DFT results

We ran evGW0@r²SCAN on Sc2In2P3F3 (space group C2) and found that its calculated minimum vertical band gap is 1.667 eV.

When UBi2O6 (space group P-3m1) is calculated with r²SCAN+D4, the calculated minimum vertical band gap is 2.019 eV.